tungsten disilicide (C222)
functional: r2SCAN
net magnetization: 0.00 Bohr magnetons per atom

ruthenium disulfide (Pnnm)
functional: r2SCAN
net magnetization: 0.00 Bohr magnetons per atom